compound  space group  theory  result
BaO6PdRh  P312  r²SCAN shifted to the HSE06 gap  n_⊥c (λ = 589 nm) 0.82; refractive index n in the crystallographic c direction at λ = 589 nm 2.19
AsBi  Fm-3m  r²SCAN+rVV10  orbital-resolved DOS at E_F for Bi 6s (eV⁻¹ per Bi atom) 0.004; orbital-resolved DOS at E_F for Bi 6p (eV⁻¹ per Bi atom) 0.043; orbital-resolved DOS at E_F for As 4s (eV⁻¹ per As atom) 0.002; orbital-resolved DOS at E_F for As 4p (eV⁻¹ per As atom) 0.023
Ag2BSe4Sr  I222  r²SCAN  imaginary part of the dielectric constant due to interband transitions at 0.5 eV 13; imaginary part of the dielectric constant due to interband transitions at 0.75 eV 14; imaginary part of the dielectric constant due to interband transitions at 1 eV 5.9; imaginary part of the dielectric constant due to interband transitions at 1.25 eV 5.1; imaginary part of the dielectric constant due to interband transitions at 1.5 eV 3.9; imaginary part of the dielectric constant due to interband transitions at 2 eV 1.5
AmO4Yb  R-3m  r²SCAN  D(E_F) with spin-orbit interaction 0.32 per eV per atom
Ca2CoCuN  P4/mmm  r²SCAN  average QTAIM atomic volume of Ca 13.6 Å³; average QTAIM atomic volume of Co 18.6 Å³; average QTAIM atomic volume of Cu 28.1 Å³; average QTAIM atomic volume of N 13.6 Å³
ClIn  Cmcm  r²SCAN+rVV10  nearest-neighbour bond length d(In–Cl) 2.81 angstrom
TlC3H2S  P-1  r²SCAN  computed electronic band gap 1.9 eV
S6ScSr2U  P21/c  r²SCAN shifted to the HSE06 gap  computed onset–gap separation (E_onset − E_gap) 0.53 eV; lowest photon energy with direct absorption coefficient α_dir ≥ 10 μm⁻¹ 3.17 eV; direct absorption coefficient at 589 nm 0.00 per μm; ideal solar cell efficiency η (thickness L = 0.5 μm, direct absorption) 4.5 %